Simulation summary

Formula & Functional & Remark & Result \\
\hline
SiC$_{1.929}$N$_{0.643}$ glass (mass density 2.683 g cm⁻³) & r2SCAN+rVV10 & a learned potential made the glass & elastic modulus 272.126 GPa; mean coordination number ⟨r⟩ 3.435; mean nearest-neighbour bond distance 1.705 Å; formation energy E$_f$ 0.024 eV per atom; pressure (−Tr(σ)/3) -4.006 GPa \\
antimony-selenium glass (48 at.% Sb and 52 at.% Se) & r2SCAN+rVV10 & a learned potential made the glass & harmonic specific heat at 500 K 0.248 J g⁻¹ K⁻¹; harmonic specific heat at 600 K 0.249 J g⁻¹ K⁻¹ \\
SiN:H glass (83 at.% Si, 7 at.% N and 10 at.% H, mass density 2.344 g cm⁻³) & r2SCAN+rVV10 & a learned potential made the glass & harmonic specific heat at 500 K 0.889 J g⁻¹ K⁻¹; harmonic specific heat at 600 K 0.920 J g⁻¹ K⁻¹ \\
Hf$_{31.1}$Al$_{2.7}$O$_{66.2}$ glass & r2SCAN+rVV10 & a learned potential made the glass; this method failed its lab check; its conductivities tend to be low & Allen-Feldman thermal conductivity at 100 K 0.397 W/m·K; Allen-Feldman thermal conductivity at 150 K 0.553 W/m·K; Allen-Feldman thermal conductivity at 200 K 0.676 W/m·K; Allen-Feldman thermal conductivity at 250 K 0.768 W/m·K; Allen-Feldman thermal conductivity at 400 K 0.919 W/m·K; Allen-Feldman thermal conductivity at 500 K 0.966 W/m·K \\